First-principles data

PET-OMat-S (machine-learned potential) predicts that ordered In1.25Al0.75NSb (space group R3m) (remark: without LO-TO splitting) has a top optical phonon of 717 cm⁻¹.

r2SCAN predicts that Zn2BeHgS2Se2 (space group P2) (remark: without LO-TO splitting) has a top optical phonon of 459 cm⁻¹.

PET-OMAD-S (machine-learned potential) predicts that TaB (space group Cmcm) (remark: without LO-TO splitting) has a top optical phonon of 604 cm⁻¹.

PBEsol predicts that Ti2RuZn intermetallic (space group P4/mmm) (+1% uniaxial strain along [001]) (remark: without LO-TO splitting) has a top optical phonon of 306 cm⁻¹.

PET-OMAD-S (machine-learned potential) gives CuAg2AsS4 (space group I-4) (remark: without LO-TO splitting) a top optical phonon of 337 cm⁻¹.

SevenNet-0 (machine-learned potential) predicts that Al3Ga4PAs6 (space group R3m) (+3% uniaxial strain along [0001]) (remark: without LO-TO splitting) has a top optical phonon of 354 cm⁻¹.

r2SCAN gives CsLaS2 (cesium lanthanum sulfide) (space group R3m) (remark: without LO-TO splitting) a top optical phonon of 244 cm⁻¹.

PBEsol gives ordered Ga0.5Al0.5O (space group R-3m) (-1.2% uniaxial strain along [1-100]) (remark: without LO-TO splitting) a top optical phonon of 702 cm⁻¹.